Simulation summary

With HSE06 ΔSCF on r2SCAN+rVV10 geometries, we obtain for a surface O atom (bonded to Hf, and to C of the adsorbate; 0.2 Å above the adsorbate-free surface's top heavy atom) beside intact adsorbed hexafluoroacetylacetone (enol) on clean (001)-oriented monoclinic HfO2 surface (adsorbed at a surface density of 0.95 × 10¹⁴ per cm²) (remark: its lab check passed, but had no case like this; the surface is metastable, as it has a lower form; at best metastable, as a reacted form is lower; a bond of the surface opens) an O 1s core ionization energy (relative to the vacuum level of the surface with no adsorbate, calibrated using one experimental peak) of 537.03 eV and an O 1s CLS relative to the substrate component of 0.99 eV. With HSE06 ΔSCF on r2SCAN+rVV10 geometries, we obtain for a surface O atom (bonded to Si, and to Ga of the adsorbate; 0.3 Å below the adsorbate-free surface's top heavy atom) beside the adsorbed product of the step O-GaMe2* + O3 → O-GaMe(OOOMe)* (earlier: GaMe3 binds at O-H and loses Me as CH4) on α-cristobalite SiO2(101) with 4.9 Q³ silanols/nm² (adsorbed at a surface density of 0.61 × 10¹⁴ per cm²) (remark: its lab check passed, but had no case like this; the product may have lower forms) an O 1s core ionization energy (relative to the vacuum level of the surface with no adsorbate, calibrated using one experimental peak) of 536.60 eV and an O 1s CLS relative to the substrate component of -1.35 eV.